DFT results

Crystal, Symmetry, Method, Result
Ba7N2Sn3, Cmmm, r2SCAN meta-GGA, Ba 5d projected DOS at the Fermi level (states/eV per Ba atom) 0.058; Sn 5s projected DOS at the Fermi level (states/eV per Sn atom) 0.019; Sn 5p projected DOS at the Fermi level (states/eV per Sn atom) 0.21; N 2p projected DOS at the Fermi level (states/eV per N atom) 0.053
C18H24N2O4Pd, P-1, r2SCAN+rVV10, mean atoms-in-molecules (AIM) charge on N -1.26 e; mean atoms-in-molecules (AIM) charge on H 0.06 e; mean atoms-in-molecules (AIM) charge on Pd 0.90 e; mean atoms-in-molecules (AIM) charge on C 0.28 e; mean atoms-in-molecules (AIM) charge on O -1.22 e
As2AuCa2Cu, P-6m2, r2SCAN meta-GGA, distance between the nearest gold and arsenic atoms 2.49 Å; distance between the nearest copper and arsenic atoms 2.49 Å; distance between the nearest calcium and copper atoms 3.17 Å
Al9Ir3Sr2, Cmcm, r2SCAN meta-GGA, bulk modulus B_0 111 GPa